DFT results

formula, system, method, remark, result
Mn_6 on single-layer WSe₂, most favorable lying-down configuration, r2SCAN+rVV10, the flat form isn't level, shortest Mn-Mn distance within the cluster 2.56 Å; shortest distance to a surface Se atom 2.57 Å; net Bader charge on the cluster 1.58 e; net Hirshfeld spin moment on the cluster 0.2 μB; adhesion energy against the free cluster frozen in this shape (positive if bound) 3.11 eV
5 Mn atoms clustered on an α-cristobalite SiO₂(101) surface having 4.9 single surface hydroxyls (one OH per Si) per nm², most stable structure that is 3D or stands on the surface, r2SCAN+rVV10, its magnetic state differs between methods, shortest Mn-Mn distance within the cluster 2.61 Å; shortest distance to a surface O atom 2.22 Å; net Bader charge on the cluster 0.25 e; net Hirshfeld spin moment on the cluster 22.9 μB; adhesion energy against the free cluster frozen in this shape (positive if bound) 1.45 eV
a 2-atom Mn cluster on Ru(0001), lowest flat-lying form, r2SCAN+rVV10, -, shortest Mn-Mn distance within the cluster 2.94 Å; shortest distance to a surface Ru atom 2.51 Å; net Bader charge on the cluster 1.04 e; net Hirshfeld spin moment on the cluster 0.0 μB; adhesion energy against the free cluster frozen in this shape (positive if bound) 6.90 eV
a 4-atom Mn cluster on monolayer WS2, lowest heaped or upright form, r2SCAN+rVV10, -, shortest Mn-Mn distance within the cluster 2.64 Å; shortest distance to a surface S atom 2.37 Å; net Bader charge on the cluster 1.57 e; net Hirshfeld spin moment on the cluster 8.2 μB; adhesion energy against the free cluster frozen in this shape (positive if bound) 2.07 eV
supported Mn_2 cluster on bare GaN(10-10), most stable structure that is 3D or stands on the surface, r2SCAN+rVV10, -, shortest Mn-Mn distance within the cluster 2.60 Å; shortest distance to a surface N atom 1.98 Å; net Bader charge on the cluster 0.70 e; net Hirshfeld spin moment on the cluster 0.2 μB; adhesion energy against the free cluster frozen in this shape (positive if bound) 2.80 eV
Mn4 cluster adsorbed on graphene, most favorable lying-down configuration, r2SCAN+rVV10, -, shortest Mn-Mn distance within the cluster 2.67 Å; shortest distance to a surface C atom 2.51 Å; net Bader charge on the cluster 1.35 e; net Hirshfeld spin moment on the cluster 0.0 μB; adhesion energy against the free cluster frozen in this shape (positive if bound) 1.29 eV
cluster of 2 Mn atoms on adsorbate-free Ge(100) in the p(2×2) buckled-dimer reconstruction, "lowest-energy configuration found, surface reaction allowed", r2SCAN+rVV10, "it reacts with the surface, and a lower structure may well be missing; its magnetic state differs between methods", shortest Mn-Mn distance within the cluster 2.92 Å; shortest distance to a surface Ge atom 2.56 Å; net Bader charge on the cluster 1.47 e; net Hirshfeld spin moment on the cluster 8.3 μB; adhesion energy against the free cluster frozen in this shape (positive if bound) 5.28 eV
m-HfO₂(-111)-supported Mn_5 cluster (bare support), most stable structure that is 3D or stands on the surface, r2SCAN+rVV10, -, shortest Mn-Mn distance within the cluster 2.48 Å; shortest distance to a surface O atom 1.92 Å; net Bader charge on the cluster 1.07 e; net Hirshfeld spin moment on the cluster 3.2 μB; adhesion energy against the free cluster frozen in this shape (positive if bound) 5.46 eV
Mn4/Cu(111), most favorable lying-down configuration, r2SCAN+rVV10, -, shortest Mn-Mn distance within the cluster 2.74 Å; shortest distance to a surface Cu atom 2.47 Å; net Bader charge on the cluster 1.51 e; net Hirshfeld spin moment on the cluster 0.3 μB; adhesion energy against the free cluster frozen in this shape (positive if bound) 8.09 eV